Simulation summary

Q: What does r2SCAN+rVV10 give for a ferroelectric o-phase (Pca21) Hf0.5Zr0.5O2 (001) layer between two grounded O-terminated RuO2 (100) contacts (8 cation planes thick, ordered alloy, rutile RuO2 strained to fit the film, abrupt single-domain model, polarization counted from cubic fluorite, with 1/2 H added for each outermost cation at its top interface, polarized toward the top interface) (remark: the same calculation in HSE06 missed its lab check; an electrode reconstructed; sensitive to spin)?
A: The φBn at the interface where P points from the electrode into the film is 3.61 eV, the electron injection barrier at the electrode to which the polarization points is 2.24 eV, the EF − EV at the interface that the polarisation points away from is 0.99 eV and the hole barrier Φh at the interface with positive bound polarization charge is 2.36 eV.

Task: estimate the r2SCAN+rVV10 result for a ferroelectric o-phase (Pca21) HfO2 (001) layer between two grounded Ti-terminated TiN (111) contacts (8 cation planes thick, rock-salt TiN strained to fit the film, abrupt single-domain model, polarization counted from cubic fluorite, with 1/2 F added for each outermost cation at its top interface, polarized away from the top interface) (remark: the same calculation in HSE06 missed its lab check).
Answer: φBn at the interface where P points from the electrode into the film 1.31 eV, electron injection barrier at the electrode to which the polarization points 1.26 eV, EF − EV at the interface that the polarisation points away from 3.66 eV and hole barrier Φh at the interface with positive bound polarization charge 3.71 eV

Task: estimate the HSE06 band edges on the r2SCAN+rVV10 line-up result for a shorted capacitor of wurtzite Al0.67Sc0.33N (0001) between Pt(111) electrodes (8 cation planes thick, ordered alloy with zigzag chains of the rarer cation, fcc Pt strained to fit the film, single domain, with In in place of all the outermost cations at its top interface, polarized toward the top interface) (remark: this method missed its lab check; a band edge is near the Fermi level in r2SCAN+rVV10, so carriers may spill into the film).
Answer: φBn at the interface where P points from the electrode into the film 2.34 eV, electron injection barrier at the electrode to which the polarization points 3.70 eV, EF − EV at the interface that the polarisation points away from 2.01 eV and hole barrier Φh at the interface with positive bound polarization charge 0.65 eV